- (O₂)RhF₆ (P1̄): r²SCAN+rVV10 logarithmic derivative of the magnetic moment with respect to volume 0.19
- TiFe₄Zn (F4̄3m): DFT-r2SCAN logarithmic derivative of the magnetic moment with respect to volume 1.70, bulk modulus B 105 GPa
- NiPS (P2₁3): DFT-r2SCAN logarithmic derivative of the magnetic moment with respect to volume 2.34, bulk modulus B 121 GPa
- MgMnP₂O₇ (P1̄): r²SCAN+U logarithmic derivative of the magnetic moment with respect to volume -0.02
- Co2NiPtN (P4/mmm): DFT-r2SCAN logarithmic derivative of the magnetic moment with respect to volume 0.48, bulk modulus B 225 GPa
- 2H-NbTe₂: r²SCAN+rVV10 logarithmic derivative of the magnetic moment with respect to volume 2.62
- BaCaLa₂Co (P4/mmm): DFT-r2SCAN logarithmic derivative of the magnetic moment with respect to volume 13.0
- Gd2Fe2I (P63/mmc): DFT-r2SCAN logarithmic derivative of the magnetic moment with respect to volume 0.38, bulk modulus B 43.1 GPa